First-principles data

With MACE-MPA-0 (machine-learned potential), we obtain for Zn2InGaP2O2 [Pm, #6] (superlattice with 1/1 periodicity) a formation enthalpy of -0.83 eV atom⁻¹.
Calculations on Ca2Ni3CuSiGe [P3m1, #156] (superlattice with 2/2 periodicity) with HSE06 yield a formation enthalpy of -0.45 eV atom⁻¹.
Calculations on SrCaMgGa7 [Pmm2, #25] (superlattice with 1/1 periodicity) with PBEsol yield a formation enthalpy of -0.40 eV atom⁻¹.
Calculations on OsRuAl4 [Pmc2_1, #26] (superlattice with 1/1 periodicity) with HSE06 yield a formation enthalpy of -0.66 eV atom⁻¹.
Calculations on IrPtAl2 [R-3m, #166] (superlattice with 2/2 periodicity) with r²SCAN yield a formation enthalpy of -0.98 eV atom⁻¹.
Calculations on Sr2SiGeO6 [Pmma] (2 + 2 superlattice) with PBEsol yield a formation enthalpy of -2.63 eV atom⁻¹.
Calculations on CePt4 [I4/mmm] with SevenNet-l3i5 (machine-learned potential) yield a formation enthalpy of -0.70 eV atom⁻¹.
With PBEsol, we obtain for Fe2CuCo2NiGa2 [P-4m2, #115] a formation enthalpy of -0.15 eV atom⁻¹.
With LDA, we obtain for Al2SbAs [P-3m1, #164] (superlattice with 2/2 periodicity) (remark: doubtful: it includes the strain energy of another functional's geometry) a formation enthalpy of -0.12 eV atom⁻¹.
Calculations on a two-dimensional (2D) nanosheet of GeSb2Se4 with rev-vdW-DF2 yield a formation enthalpy of -0.20 eV atom⁻¹.
Calculations on Ca2Pb2AsP [P4mm, #99] with PBEsol yield a formation enthalpy of -0.65 eV atom⁻¹.
With RPA@PBEsol, we obtain for Fe2CoPt [I4/mmm, #139] (remark: doubtful: it includes the strain energy of another functional's geometry) a formation enthalpy of -0.15 eV atom⁻¹.
With PBEsol, we obtain for LaAlY2Ag4 [P4/nmm, #129] (superlattice with 2/2 periodicity) a formation enthalpy of -0.27 eV atom⁻¹.
Calculations on PdB [Pnma, #62] with PBEsol yield a formation enthalpy of -0.06 eV atom⁻¹.
Calculations on Ta5V5Cu2 [Pmmm, #47] (superlattice with 1/1 periodicity) with LDA (remark: doubtful: it includes the strain energy of another functional's geometry) yield a formation enthalpy of 0.15 eV atom⁻¹.
With PET-MAD-S 1.6 (machine-learned potential), we obtain for Na2SrCaSb2 [P-4m2] (1 + 1 superlattice) a formation enthalpy of -0.97 eV atom⁻¹.
With PBEsol, we obtain for Sc3Cu2 [P-3m1] a formation enthalpy of -0.09 eV atom⁻¹.
Calculations on VMoMnGe [F-43m] with PET-OMat-S (machine-learned potential) (remark: not the ground state) yield a formation enthalpy of -0.09 eV atom⁻¹.
Calculations on Ba4CuAuAs2 [P4/mmm, #123] (superlattice with 1/1 periodicity) with PBEsol yield a formation enthalpy of -0.75 eV atom⁻¹.
Calculations on ZrHfCrSe [Pmma, #51] (superlattice with 2/2 periodicity) with PBEsol yield a formation enthalpy of -0.34 eV atom⁻¹.
Calculations on Mg3ZnSeSTe2 [Pmm2, #25] (superlattice with 1/1 periodicity) with PBEsol yield a formation enthalpy of -0.91 eV atom⁻¹.
Calculations on Cr2Ru2Fe2InGa [P-4m2, #115] (superlattice with 1/1 periodicity) with r²SCAN (remark: doubtful) yield a formation enthalpy of 0.18 eV atom⁻¹.
With HSE06+D3(BJ), we obtain for HfZrTi2Se2Te6 [Pm, #6] (superlattice with 1/1 periodicity) (remark: doubtful: it includes the strain energy of another functional's geometry) a formation enthalpy of -0.99 eV atom⁻¹.
With r2SCAN+D3(BJ), we obtain for Mg2ScN [R-3m, #166] a formation enthalpy of -0.41 eV atom⁻¹.